First-principles data

Cu adatom (single) on Cu(100), top layer Cu_3Co in composition by PBEsol (remark: the added element's arrangement is assumed) => shortest distance to an Cu atom at the transition state of the lowest-barrier hop 2.27 Å, height above the topmost atom of the clean surface at the saddle point of the lowest-barrier hop 1.79 Å, Bader partial charge at the lowest-barrier hop's transition state 0.02 e, absolute Hirshfeld spin moment of the adatom at the saddle point of the easiest hop 0.00 Bohr magnetons
the aqueous cleavage of the Si-O bond of Si(OH)3-OSiH3 (a cluster model of SiO2) by H3PO4, 3 further explicit waters, etchant at 1 mol/L, associative path by DLPNO-CCSD(T)/CBS//B3LYP-D4 plus ωB97M-V/SMD solvation (remark: this method missed its lab check; in ωB97M-V/SMD it lies below a neighboring minimum, so is no barrier from that side) => G(TS2) − G(separated reactants) for H transfer at 25 °C 77.3 kJ mol⁻¹, ΔG(TS3, Si–O cleavage) vs. separated reactants at 25 °C 74.8 kJ mol⁻¹
diamond cubic silicon, interstitial iron paired with interstitial hydrogen (Fe_i–H_i), charge +2, spin 3/2, about Cs symmetry, nucleus: Si with 4 Si at 2.34 to 2.36 Å, 4.54 Å from the atom with the most spin by r²SCAN on HSE06 geometries (remark: the isotropic part lacks core polarization) => isotropic part of the ²⁹Si hyperfine tensor -3.32 MHz, A_dip(²⁹Si) (A∥ = A_iso + 2A_dip) -0.73 MHz
bare TiN(100) versus amorphous Si3N4 with 4.3 NH2 and 4.3 NH per nm², initial uptake of (2,4-dimethylpentadienyl)(ethylcyclopentadienyl)ruthenium after the inhibitor butanal (100 Pa; a layer with a one-molecule gap in each cell wherever it stays), precursor at 10 Pa by transition-state theory on rev-vdW-DF2//r²SCAN+rVV10 (no better than guessing on published processes) (remark: this method missed its lab check on sticking probabilities; first steps on ideal surfaces, not a film's selectivity; one patch of a glass that a learned potential made; the slab has a lower form; this approach missed its lab check on selectivity; uptake on Si3N4 may be too low; uptake on TiN(100) may be too low) => log₁₀ of the uptake-rate ratio of TiN(100) to Si3N4 at 250 °C -35.0, log₁₀ of the uptake-rate ratio of TiN(100) to Si3N4 at 350 °C -30.4
alpha-quartz SiO2 (P3221), interstitial Cu, charge +2, spin 1/2, about C1 symmetry, nucleus: Cu with 4 O at 1.89 to 2.26 Å, part of the defect and with the most spin by DD-PBE0 on HSE06 geometries (remark: transition-metal guests' couplings missed their lab check; much of the isotropic part may be the PAW potential's error; the orbital term is left out, and may be large) => ⁶³Cu isotropic hyperfine constant 78.8 MHz
aqueous species SrF(H2O)7⁺, square antiprismatic, singlet by B3LYP-D4/C-PCM with 12 explicit outer waters => mean Sr–F bond distance 2.461 Å, ⟨r(Sr–OH2)⟩ 2.693 Å, number of hydrogen bonds donated to outer-sphere water molecules 14, number of hydrogen bonds accepted from outer-sphere water molecules 9
V_O–2H complex near the interface of m-HfO2(001) on a-SiO2, 0.5 Å into the monoclinic HfO2 from interface 2 by HSE06 (remark: one site in one model; the passivant doesn't stay bonded at the defect) => total spin magnetization in charge state +4 0.00 Bohr magnetons
amorphous InGaZnO_x (In/Ga/Zn molar ratio 2/3/1), In atom (with a share of the trapped electrons; neighbours O at 2.15, 2.17, 2.18, 2.22 and 2.31 Å; nearest metal Ga at 2.84 Å; 2.53 Å from the defect) at an O vacancy holding one H (charge -1; as H on metal; the missing O was bonded to 1 In and 2 Ga; nearest metals Ga at 1.6 Å, Ga at 2.2 Å, In at 2.5 Å, Ga at 2.7 Å and Ga at 3.5 Å) by HSE06 ΔSCF on r²SCAN geometries (remark: not checked against measurements; a learned potential made the glass; it may ionize in a larger cell; metals trap two of the electrons, and in HSE06 such forms are almost never as stable as charge +1; without the cell's charged background, about 0.2 eV higher per unit of positive charge) => In 3d BE shift vs. mean In BE of the defect-free film -0.17 eV
lanthanum-doped wurtzite Ga0.75Sc0.25N (4.17% of cation sites), stress-free, one quasi-random Ga34Sc12La2N48 cell, single domain by LDA (remark: not checked against measurements) => 33 component of the piezoelectric stress tensor e 1.76 C m⁻², 31 component of the piezoelectric stress tensor e -0.57 C m⁻², 15 component of the piezoelectric stress tensor e -0.35 C m⁻², e31,eff of a substrate-clamped thin film -1.44 C m⁻²
TiO2 in the anatase structure with Ti-site substitution of 1 Hf per 8 f.u., (101) film at -2% biaxial strain, space group Cm by LDA (remark: not checked against measurements) => ΔE_strain relative to the unstrained structure 22.8 meV per formula unit, mean biaxial stress (negative if compressive) -5.2 GPa
the reaction Ru(Me-amd)* + O* → Ru* + CH3NC(CH3)(O)NCH3* on Ru(10-15), Me-amd: N,N'-dimethylacetamidinate by harmonic transition-state theory on RPBE//rev-vdW-DF2 (remark: the saddle has no imaginary mode on a rigid slab; the saddle is only one stage's, and another may be higher; the barrier may be too low, as DFT didn't follow the whole path; DFT didn't follow the whole path) => log10 of the forward rate coefficient in s⁻¹ per surface site at 200 °C, for unit coverages of the reactants -16.6, log10 of the forward rate coefficient in s⁻¹ per surface site at 300 °C, for unit coverages of the reactants -11.7, log10 of the forward rate coefficient in s⁻¹ per surface site at 400 °C, for unit coverages of the reactants -8.2, base-10 logarithm of the per-site reverse rate constant in s⁻¹ at 300 °C and unit coverages 8.2
isolated neutral Zn–I atom pair, lowest electronic state found, spin-unrestricted by scalar-relativistic r²SCAN => 2M_S at R = 2.2 Å 1, 2M_S at R = 2.4 Å 1
4H-silicon carbide (P63mc), phosphorus interstitial migration, path: the lowest for long-range travel within one plane, charge +3 by r²SCAN (remark: a rival form or path lies close; not checked against measurements) => migration energy Em at ΔV/V0 = -1.5% (hydrostatic) 1.249 eV, migration energy Em at ΔV/V0 = +1.5% (hydrostatic) 1.724 eV, activation energy for migration under -2% biaxial strain in the (001) plane 0.936 eV, activation energy for migration under +2% biaxial strain in the (001) plane 2.050 eV, activation energy for migration in the most favorable orientation, uniaxially stressed along [100] to -1% strain 1.393 eV, activation energy for migration in the most favorable orientation, uniaxially stressed along [100] to +1% strain 1.625 eV
C impurity at the coincidence interface of (111)-oriented Cu and (0001)-oriented Ru, one solute atom per 0.72 nm², matched at 13:12 surface cells, rotated by 16.1°, Ru strained by -2.7% and -2.7% by PBEsol (remark: not checked against measurements; an idealized interface, with no sites tried inside the Ru) => ΔE_seg for the lowest-energy segregation site, bulk Cu interstitial reference (negative = attractive) -1.99 eV
interstitial O in a stack of amorphous Al2O3 between Pt(111) electrodes, 1.5 Å from the electrode's outer plane at interface 2, 9.9×10¹³ per cm² by PBEsol (remark: one site in one model; includes a wider rearrangement of the stack; only its sign was checked against measurements) => change in electron barrier height, ΔΦB,n (positive = higher EWF) 0.02 eV
cubic dysprosium(III) oxide (Dy2O3) (Ia-3), boron incorporated on the oxygen sublattice (B_O) by HSE06 (remark: a charge may not be stable; the host's gap may be too narrow; 4f levels left out) => trap level Et − Ev (-/3-) 5.38 eV, trap depth Ec − Et (-/3-) 0.09 eV
amorphous organosilicate dielectric (SiCOH) averaging 0.67 methyl groups per silicon atom (simulated as Si27C18O45H54), one NO molecule, at one cell's bottleneck, centred 1.87 Å from the nearest atom of the undisturbed glass, closest contact O to H 2.32 Å by r²SCAN+rVV10 (remark: not checked against measurements; the glass is a bond-switching model; the search can miss sites where the gas takes an electron or reacts) => permeation activation energy EP (maximum along the most favorable pathway through the glass, measured from the free gas) 0.33 eV, diffusion barrier (highest point on the lowest-barrier path through the glass, relative to the lowest-energy site) 0.59 eV, ZPE correction to the permeation barrier 0.04 eV
cubic Li2PdSb (F-43m), r2SCAN structure by HSE06 => ballistic conductance per unit area across the (001) plane 0.624 ×10¹⁵ S/m², ballistic conductance per unit area across the (110) plane 0.632 ×10¹⁵ S/m², ballistic conductance per unit area across the (111) plane 0.660 ×10¹⁵ S/m²
one extra H2O molecule (intact or dissociated into two OH groups) in amorphous In-Ga-Zn-O (In:Ga:Zn = 4:1:1), Fermi level at the conduction band minimum, against water vapour by HISS (remark: a learned potential made the glass; not checked against measurements, and a related check on crystals missed; without dispersion) => standard deviation over sites beside voids of the formation energy (charge 0, as two hydroxyls) 0.57 eV, standard deviation over sites beside voids of the formation energy (charge 0, as a whole molecule) 0.31 eV
sphalerite zinc telluride, hafnium incorporated on the zinc sublattice (Hf_Zn) by DD-RSH-CAM (remark: a charge may not be stable) => lower limit of the stable charge states -2 e
clean (110) facet of Mo, reaction [C5H13O2Si]* + Hf(NMe2)4 → NMe2* + [C5H13O2Si]Hf(NMe2)3* (Hf(NMe2)4 = tetrakis(dimethylamido)hafnium) at a full inhibitor layer of trimethoxy(propyl)silane (bound by Si(nPr)(OMe)3 → SiC5H13O2* + CH2O* + ½ H2; 2.0 per nm²), 1.54 nm² cell by optB88-vdW//r²SCAN+rVV10 (remark: not checked against measurements; an unconfirmed saddle) => apparent barrier (transition state vs. separated reactants) 1.56 eV, ETS − EIS, with the adsorbed state as initial state (IS) 2.54 eV
HF(ads) → F(ads) + H(ads) on Ir(211) with 14.6 F atoms per nm² preadsorbed, 1.09 nm² cell by harmonic transition-state theory on r²SCAN+rVV10//rev-vdW-DF2 (remark: the same calculation in rev-vdW-DF2 missed its lab check on clean surfaces' barriers; an adsorbed state may be short-lived; the layer has a lower arrangement that the search missed; the layer rearranges into a higher form than its reference, and a lower one may exist; only an estimate, as no saddle converged) => log10 kf(200 °C) in s⁻¹ -1.6, log10 kf(300 °C) in s⁻¹ 0.6, log10 kf(400 °C) in s⁻¹ 2.1
aqueous [Ce(NO3)(OH)(H2O)6]⁺, distorted tricapped trigonal prismatic, doublet, ligand bound by 2 O; ligand, in any protonation state: nitrate by ωB97M-V/SMD//B3LYP-D4 with no outer waters => E(HOMO) -8.574 eV, E(LUMO) (may correspond to a diffuse state) 0.336 eV, continuum solvation free energy ΔG_solv -411.7 kJ mol⁻¹, electric dipole moment with respect to the center of mass 11.51 D
amorphous WO3 with 4.1 OH per nm² (a model of tungsten's native oxide), tetrakis(ethylmethylamido)hafnium adsorbed, 1.46 nm² cell, gas at 10 Pa by transition-state theory on r²SCAN+rVV10 (remark: not checked against measurements; one patch of a glass that a learned potential made) => log10 of the fractional coverage of physisorbed or chemisorbed intact molecules in equilibrium with the gas at 250 °C, not counting reactions -1.1
isolated neutral Ti–As atom pair, lowest electronic state found, relative to the separate atoms by scalar-relativistic ωB97M-V (remark: not checked against measurements) => interaction energy at a separation of 0.25 Å 7868.6 eV, interaction energy at a separation of 0.3 Å 5114.4 eV, interaction energy at a separation of 0.35 Å 3520.3 eV, interaction energy at a separation of 0.4 Å 2508.6 eV, interaction energy at a separation of 0.45 Å 1751.7 eV, interaction energy at a separation of 0.5 Å 1248.5 eV
loss of one I atom from adsorbed SiFI2 to the surface, forming SiFI* and I*, on Si-terminated TiSi2 (C54) (111) by RPBE//rev-vdW-DF2 => forward barrier Ea,fwd, referenced to the adsorbed reactant 0.05 eV
low-density a-InGaZnO4 (ρ = 5.24 g/cm³), O atom (bonded to 4 In; 3.36 Å from the defect) at interstitial H (charge -1; as a hydroxyl; nearest metals Ga at 2.5 Å, In at 2.6 Å, In at 2.9 Å, Ga at 2.9 Å and In at 3.0 Å) by r²SCAN (remark: such values missed their lab check; a learned potential made the glass; metals trap two of the electrons, and in HSE06 such forms are almost never as stable as charge +1; includes a lasting rearrangement of the glass; the sign means little, as η is near 1) => ¹⁷O quadrupolar coupling constant C_Q 3.55 MHz, EFG asymmetry parameter η 0.97
metal-insulator-metal structure with Pt(111) electrodes and an amorphous SiO2 dielectric, O atom (bonded to 2 Si at 1.61 to 1.62 Å with an angle of 169°; 4.9 Å into the amorphous SiO2 from the electrode's outer plane) in a stack by LAK ΔSCF on r²SCAN geometries (remark: atoms' shifts narrowly missed their lab check; one small model of the interface; the stack has a lower, rebuilt form; the oxide's binding energies are probably too high) => O 1s BE (vs. EF, calibrated to one measured line) 532.46 eV
β-Ga2O3 (C2/m), vacancy of O next to interstitial H, on the O site with 3 Ga neighbours at a mean 1.91 Å, net spin 1 μB at charge +2 and 0 μB at charge +1, in a metastable form at charge +2 by DD-r²SCAN (remark: one charge is never the lowest (negative U); the pair isn't bound at some charges) => trap level Et − Ev (2+/+) 0.69 eV, trap depth Ec − Et (2+/+) 4.85 eV
free-standing (001) slab of polar orthorhombic (Pca21) HfO2 with 6 cation layers, polar axis c, 1×2 cell, with 2 × (OH⁻ added on the positive face and H⁺ added on the negative face), doped with 1 Ca for Hf and 1 O vacancy per 52 Å² cell, dopants in the outermost cation layer at the polarization's positive face by PBEsol on r²SCAN+rVV10 geometries (remark: the same calculation in r2SCAN+rVV10 missed its lab check) => segregation energy from the film's middle (negative if favorable) -0.403 eV per Ca
gaseous Rh(O2CH)2, name: bis(formato)rhodium by ωB97M-V//ωB97X-D3(BJ) (remark: not checked against measurements) => vertical ionization energy 9.58 eV, E(neutral) − E(anion) with both at the neutral equilibrium geometry 1.83 eV, adiabatic electron affinity 2.01 eV, vertical electron detachment energy of the anion 2.21 eV
otherwise clean In0.5Ga0.5As(110), reaction CH3* + H* → CH4(g) (recombinative desorption) at two bonded surface atoms (Ga-CH3 and As-H), 1.46 nm² cell by r²SCAN+rVV10 (remark: one random arrangement of the alloy) => Bader charge of the reacting As atom at the transition state -0.58 e, Bader charge of the reacting Ga atom at the transition state 0.85 e, Bader charge of the reacting H atom at the transition state 0.00 e, Bader charge of the reacting C atom at the transition state -0.39 e